First-principles data

Os-Ru-Al compound OsRuAl4 (C2/m), (110) facet, 8.8 Å thin film; DFT-LDA; work function: 4.51 eV
TlBiSeTe (R3m), (11-20) surface, 4.4 Å film; PBE0@PBE; computed band gap: 2.47 eV
Ag-Ni-In compound AgNiIn (I4mm), (100) facet, 7.9 Å thin film; RPBE; work function: 4.02 eV
AlB2-type ZrB2, neutral B vacancy (VB), B-rich limit, 24-atom supercell; PET-MAD-S 1.6 (machine-learned potential); formation energy: 2.74 eV